Within ωB97X-D3(BJ), gaseous Ni(allyl)2 (name: bis(allyl)nickel) is found to have a shortest Ni-C distance (center to ligand) of 1.975 Å, a longest Ni-C distance (center to ligand) of 2.004 Å and an allyl-Ni-allyl angle of 180 degrees.

gaseous Ni(EtCp)F (name: (ethylcyclopentadienyl)fluoronickel) was studied in ωB97X-D3(BJ), where its shortest Ni-C distance (center to ligand) equals 2.147 Å, its longest Ni-C distance (center to ligand) equals 2.162 Å, its Ni-F distance equals 1.766 Å and its EtCp-Ni-F angle equals 169 degrees.

Within ωB97X-D3(BJ), gaseous Ni(C2H4)(CO)2 (name: dicarbonyl(ethylene)nickel) is found to have a shortest Ni-C distance (center to ligand) of 1.792 Å, a longest Ni-C distance (center to ligand) of 2.010 Å, a C-Ni-C angle of 115 degrees, a smallest C-Ni-C2H4 angle of 122 degrees and a largest C-Ni-C2H4 angle of 123 degrees.

gaseous Ni(MeCp)(allyl) was studied in PBE0-D3(BJ), where its shortest Ni-C distance (centre to ligand) equals 1.918 Å, its longest Ni-C distance (centre to ligand) equals 2.156 Å, its intrinsic atomic orbital charge on the central Ni equals 0.88 e and its Bader charge on the central Ni equals 0.57 e.

gaseous Ni(EtCp)2⁺ (doublet, cation of: bis(ethylcyclopentadienyl)nickel) was studied in ωB97X-D3(BJ), where its shortest Ni-C distance (center to ligand) equals 2.067 Å, its longest Ni-C distance (center to ligand) equals 2.124 Å and its EtCp-Ni-EtCp angle equals 179 degrees.

gaseous Ni(allyl)⁻ (triplet, anion of: (allyl)nickel) was studied in ωB97X-D3(BJ), where its shortest Ni-C distance (center to ligand) equals 2.004 Å and its longest Ni-C distance (center to ligand) equals 2.139 Å.

gaseous Ni(CO)2(CNMe) (name: dicarbonyl(methyl isocyanide)nickel) was studied in ωB97X-D3(BJ), where its shortest Ni-C distance (center to ligand) equals 1.788 Å, its longest Ni-C distance (center to ligand) equals 1.864 Å and its C-Ni-C angle equals 120 degrees.

gaseous Ni(CO)2(NMe3)⁺ (doublet, cation of: dicarbonyl(trimethylamine)nickel) was studied in ωB97X-D3(BJ), where its shortest Ni-C distance (center to ligand) equals 1.919 Å, its longest Ni-C distance (center to ligand) equals 1.939 Å, its Ni-N distance equals 1.994 Å, its C-Ni-C angle equals 102 degrees, its smallest C-Ni-N angle equals 105 degrees and its largest C-Ni-N angle equals 153 degrees.